## GaP, Mn replacing Ga, energetically preferred configuration in each charge state
hybrid DFT (HSE06) results
remark: not checked against measurements
principal value of the isotropic elastic dipole tensor, P, for q = -1 and EF = E_VBM (positive = expansive): 2.3 eV